rock salt magnesium oxide, F at the O position next to a H interstitial, charge +1, spin 1/2, about C3v symmetry, nucleus: F with 1 H at 1.98 Å and 3 Mg at 2.05 Å, part of the defect, 1.98 Å from the atom with the most spin | DD-PBE0 on HSE06 geometries (remark: this charge is never the stable one) | ¹⁹F isotropic hyperfine interaction A_iso: 543 MHz | axial component b of the fluorine-19 hyperfine interaction (A∥ = a_iso + 2b): 92.8 MHz | spin-up minus spin-down electron count in the atom's Voronoi cell: 0.048 electrons